The reaction O-H* + butanal → O-(butanal·H)* on a-SiO2 with a surface OH coverage of 4.1 per nm² (surface cell area 1.45 nm², p = 10 Pa) was studied in transition-state theory on rev-vdW-DF2//r²SCAN+rVV10 (remark: this method missed its lab check on sticking probabilities; one patch of a glass that a learned potential made; the slab has a lower form), where its Arrhenius activation energy of the reaction from the adsorbed state (250 °C) equals 1.09 eV, its log10 of the rate constant of the reaction from the adsorbed state in s⁻¹ (250 °C) equals 1.9, its log10 of the reverse rate constant in s⁻¹ (250 °C) equals 7.6 and its log10 of the forward rate per site in s⁻¹, ignoring the reverse reaction (250 °C) equals -1.7. Within RPBE//rev-vdW-DF2, the loss of one H atom from adsorbed CHNH to the Co/Si-terminated CoSi(100) surface, leaving CNH* and H* (remark: not checked against measurements) is found to have a reaction energy (each species adsorbed separately) of 0.18 eV.